Computed values

* YTiC2 (space group P63/mmc, no. 194): r2SCAN B_0 178 GPa
* collinsite (Ca2Mg(PO4)2·2H2O): r2SCAN electron DOS mass m_de 0.49 m0, effective density of states in the conduction band at room temperature 8.7e+18 cm⁻³, energy difference between the first and second conduction bands 0.98 eV, effective mass of holes 3.8 m0, m_dh* 3.7 m0, effective valence band density of states (300 K) 1.8e+20 cm⁻³
* AgIn3Te4 (space group P-4m2): r2SCAN+rVV10 NN Ag–Te separation 2.76 Å, NN In–Te separation 2.81 Å
* Tl3PrS3 (space group P21/m): r2SCAN+rVV10 shifted to the HSE06 gap n(589 nm) at 39° from c 3.04, n_b(589 nm) 3.07, principal refractive index at 589 nm (47° from a) 3.21
* cubic Laves phase LaOs2: r2SCAN DOS at the Fermi level (SOC included) 1.02 per eV per atom, cohesive energy E_c including the spin-orbit interaction 6.54 eV/atom
* CeRu4B4 (space group I41/acd, no. 142): r2SCAN main component V_zz of the EFG tensor at Ru -5.05 ×10²¹ V/m², quadrupole asymmetry parameter for ruthenium 0.84, unsigned quadrupole coupling constant (QCC) of Ru 56.1 MHz, Ru NQR frequency ν_NQR (highest line) 15.2 MHz, main component V_zz of the EFG tensor at B 0.41 ×10²¹ V/m², quadrupole asymmetry parameter for boron 0.61
* InVSbO6 (space group C2/c): r2SCAN+U effective mass of conduction electrons along a direction inclined 3° to the reciprocal lattice vector a* 1.8 m0, effective mass of electrons at an angle of 3° to the crystallographic c axis 3.8 m0, electron effective mass m_e* along the b direction 9.7 m0
* ordered PdGa0.75Al0.25 (space group R3, no. 146): r2SCAN interband contribution to ε_2 at 0.5 eV 32, interband contribution to ε_2 at 0.75 eV 46, interband contribution to ε_2 at 1 eV 29, interband contribution to ε_2 at 1.25 eV 23, interband contribution to ε_2 at 1.5 eV 21, interband contribution to ε_2 at 2 eV 24
* Ni5SiB (space group P4/mmm, no. 123): r2SCAN interband contribution to ε_2 at 3 eV 11, interband contribution to ε_2 at 5 eV 7.0
* Li4ScPu3Se8 (space group R-3m, no. 166): r2SCAN E_form -1.77 eV/atom
* Zr2MnCoIr2Al2 (space group P-4m2, no. 115): r2SCAN interband contribution to ε_2 at 0.5 eV 27, interband contribution to ε_2 at 0.75 eV 29, interband contribution to ε_2 at 1 eV 25, interband contribution to ε_2 at 1.25 eV 20, interband contribution to ε_2 at 1.5 eV 16, interband contribution to ε_2 at 2 eV 14
* Rb5US6 (space group C2/m, no. 12): r2SCAN+rVV10 calculated E_gap 0.00 eV
* Ba8Al3 (space group P-1, no. 2): r2SCAN saturation magnetization 0.024 T, Fermi-level spin polarization 94 %
* SrCoHf2N4 (space group Cmcm, no. 63): r2SCAN avg. spin mag. moment per Co (own + induced) 2.54 μB
* Fe3OF5 (space group Pmn21, no. 31): HSE06 calculated E_gap 1.23 eV
* elpasolite Cs2LiUCl6: r2SCAN+U NN Li–Cl separation 2.60 Å, NN U–Cl separation 2.75 Å, NN Cs–Cl separation 3.78 Å
* YbPb (space group P4/mmm): r2SCAN mean Bader effective charge Q_B of Yb 1.24 e, mean Bader effective charge Q_B of Pb -1.24 e
* Pt3Te8 (space group R-3, no. 148): r2SCAN+rVV10 bare intraband plasma frequency ħω_p 3.97 eV, minimum unscreened plasma energy over polarizations 3.59 eV, Q_LSP (−ε′/ε″) at 633 nm 0.27, total solar absorptance of an opaque surface 38 %, daylight transmittance of a 10 nm film 25 %, interband ε_2 averaged over 800–2500 nm 44
* Mg3RhIr2Sn3 (space group P-62m, no. 189), 193Ir Mössbauer spectrum: r2SCAN Ir IS vs. Ir metal -0.23 mm/s
* Hf2TiNbC4 (space group P2/m, no. 10): r2SCAN main component V_zz of the EFG tensor at Ti -0.83 ×10²¹ V/m², quadrupole asymmetry parameter for titanium 0.59, unsigned quadrupole coupling constant (QCC) of Ti 4.94 MHz, Ti NQR frequency ν_NQR (highest line) 1.02 MHz, main component V_zz of the EFG tensor at Nb 1.53 ×10²¹ V/m², quadrupole asymmetry parameter for niobium 0.95
* Ti4VS8 (space group R-3m, no. 166): HSE06 calculated energy gap for one spin direction 0.86 eV
* CoAl6Si2 (space group P-62m, no. 189): r2SCAN interband contribution to ε_2 at 3 eV 39, interband contribution to ε_2 at 5 eV 6.3
* CrP3O9 (space group P21/c): r2SCAN+U elastic tensor component C44 47.1 GPa, elastic tensor component C55 35.8 GPa, elastic tensor component C66 29.4 GPa, elastic tensor component C15 1.7 GPa, elastic tensor component C25 -1.7 GPa, elastic tensor component C35 -15.8 GPa
* RuSi (space group Pnma): r2SCAN volume per atom 13.4 Å3/atom
* Y2ZrSi2 (space group P4/mbm, no. 127): r2SCAN Si–Si nearest-neighbor distance 2.45 Å, NN Zr–Si separation 2.91 Å, NN Y–Si separation 2.97 Å
* Ag3Ga2Sn2 (space group P-1, no. 2): r2SCAN mean Bader effective charge Q_B of Ag -0.21 e, mean Bader effective charge Q_B of Ga 0.10 e, mean Bader effective charge Q_B of Sn 0.21 e
* BaIn3Ga (space group Cmcm, no. 63): r2SCAN rigidity modulus 24.0 GPa, E-modulus 60.8 GPa, Poisson coefficient 0.27, density 6.52 g/cm^3, hydrostatic bulk modulus 43.1 GPa, universal elastic anisotropy (A_U) 0.17
* Ba3SrCa2Te6 (space group C2/m, no. 12): r2SCAN+rVV10 electron occupation of the 5p subshell per barium atom 6.0, band center ε_5p − E_VBM of occupied Ba states -12.72 eV, electron occupation of the 5s subshell per tellurium atom 1.8, band center ε_5s − E_VBM of occupied Te states -9.63 eV, electron occupation of the 5p subshell per tellurium atom 5.4, band center ε_5p − E_VBM of occupied Te states -1.26 eV
* BaAuInSn2 (space group I4mm, no. 107): r2SCAN rigidity modulus 21.2 GPa, E-modulus 56.4 GPa, Poisson coefficient 0.33, density 8.04 g/cm^3, hydrostatic bulk modulus 54.9 GPa, universal elastic anisotropy (A_U) 0.53
* NiPd4AlAs (space group P4/mmm, no. 123): r2SCAN width of the hyperbolic region 0.00 eV, interband ε_2 averaged over 800–2500 nm 54
* Th2PtP2 (space group P63/mmc, no. 194): r2SCAN real dielectric function ε_1(633 nm) 1.2, imaginary permittivity ε″ at 633 nm 12
* Zr5ZnAs3 (space group P63/mcm, no. 193): r2SCAN N_4d(E_F) of Zr in states/(eV·Zr atom) 0.57, N_3d(E_F) of Zn in states/(eV·Zn atom) 0.014, N_4s(E_F) of As in states/(eV·As atom) 0.010, N_4p(E_F) of As in states/(eV·As atom) 0.081